DFT results

## Cu3TaTe3Se (R3m), temperature: 600, bands: hse06, carriers: holes, doping: 19
r2SCAN's bands fitted to HSE06's (with spin-orbit coupling) results
HSE06 band gap of the underlying bands, including spin–orbit coupling: 1.61 eV